| Compound | Space group | Case | Theory | Remark | Density of electronic states g(E) within roughly 0.2 eV on either side of the Fermi level [states/eV per atom] |
|---|---|---|---|---|---|
| BaNiSb | P213 | (110) surface, 9.7 Å film | DFT (PBEsol) | - | 0.562 |
| PtPdAgB | R3m | (11-20) surface, 6.1 Å film | DFT (PBEsol) | doubtful | 0.286 |